Computed values

formula, space group, method, volume per atom [Å^3/atom]
Sm2MnFeO6, P21/c, r2SCAN, 12